GaAlP2 in P-4m2; a fit to the RPA's screening (on r2SCAN's bands); inverse range of the screening: 1.23 Å⁻¹
Ca3AsCl3 in Pm-3m; a fit to the RPA's screening (on r2SCAN's bands); inverse range of the screening: 1.21 Å⁻¹
rock salt lead selenide in Fm-3m; a fit to the RPA's screening (on r2SCAN's bands); inverse range of the screening: 1.19 Å⁻¹